Calculated properties

Ti2Ni2In [P42/mnm], (100) surface, 6.8 Å film
functional: DFT (PBEsol)
density of electronic states g(E) within roughly 0.2 eV on either side of the Fermi level: 1.103 states/eV per atom

CuAu-type InGaP2
functional: DFT (PBE)
lattice parameter along the a axis: 4.041 Å
unit-cell edge length c: 5.766 Å

CdIn4As4S [R3m], (11-20) surface, 6.5 Å film
functional: PBE+D3(BJ)
valence band maximum below the vacuum level: 5.03 eV

Ba3CdF8 [Pm], Lu dopant on a Ba site (Lu_Ba) (site 1 of 3), 1 in 6
functional: PBE+D3(BJ)
calculated width of the largest electronic gap close to EF: 3.987 eV
calculated E_gap (HOMO-LUMO): 0.000 eV

MnCoSb6 [C2/m], neutral Mn vacancy, 32-atom cell
functional: DFT (PBEsol)
density of electronic states g(E) within roughly 0.4 eV on either side of the Fermi level: 0.491 states/eV per atom
spin polarization P close to the Fermi level: -42.53 %
net spin magnetic moment per cell: 5.972 μB
largest on-site spin moment: 2.225 μB

RbH2ZnOI3 [Cc]
functional: DFT (PBEsol)
average distance from Zn to its 4 nearest neighbors: 2.615 Å

WVS2Se2 [P3m1], neutral missing Se atom (Va_Se) (next to 3 W), 24-atom cell
functional: DFT (PBE)
density of electronic states g(E) within roughly 0.4 eV on either side of the Fermi level: 0.300 states/eV per atom
spin polarization P close to the Fermi level: -26.08 %
net spin magnetic moment per cell: 3.297 μB
largest on-site spin moment: 1.001 μB

Ge5Si3 [R3m], Al substituting for Si (site 1 of 3), 1 in 12
functional: DFT (PBE)
remark: doubtful: it includes the strain energy of another functional's geometry
ΔE_sub: 0.32 eV